{"formula": "reaction Ru(EtCp)2* → Ru(EtCp)* + (EtCp)* on Ru(10-15) precovered with 1.2 (EtCp) per nm²", "case": "1.69 nm² cell", "xc": "RPBE//rev-vdW-DF2", "remark": "an adsorbate's ring lies on the surface, and has nearly left its metal; an adsorbed state may be short-lived; the barrier may be far too high, as the path may not begin at the reactant's lowest pose; the reactant is unbound in this method, so this means little", "activation barrier from the adsorbed reactant [eV]": 0.33}
{"formula": "wurtzite AlN", "sg": "P63mc", "case": "O on N's site next to Zr on Al's site, charge +1, spin 1/2, about Cs symmetry", "xc": "r2SCAN on HSE06 geometries", "net spin on all the Al atoms [electrons]": 0.13, "net spin on all the N atoms [electrons]": 0.17, "net spin on all the O atoms [electrons]": 0.07, "net spin on all the Zr atoms [electrons]": 0.64}
{"formula": "A-La₂O₃", "case": "vacancy–nitrogen defect pair (V_La–N_O), charge -3, spin 1/2, on the O site with 6 La at a mean 2.73 Å, about C1 symmetry, nucleus: La with 6 O at 2.28 to 2.84 Å and 1 N at 2.73 Å, 2.73 Å from the atom with the most spin, mean of 2 alike", "xc": "DD-PBE0 on HSE06 geometries", "remark": "the isotropic part lacks core polarization", "isotropic ¹³⁹La hyperfine coupling a [MHz]": -15.5, "axial ¹³⁹La hyperfine coupling b (A∥ = a + 2b) [MHz]": 3.10}
{"formula": "diffusion of subsurface O toward the Al-terminated RuAl(100) surface", "case": "the most weakly bound atom of an adsorbed layer of 5.6 O atoms/nm² (4 per cell), with the others left on the surface, from its most stable site 2.15 to 4.3 Å deep to that up to 2.15 Å deep", "xc": "rev-vdW-DF2", "remark": "not checked against measurements; the saddle leads to a state with another adatom moved; not the effective barrier, as the route passes a lower minimum that would trap the atom", "energy of the saddle point relative to the starting site (without zero-point energy) [eV]": 1.34}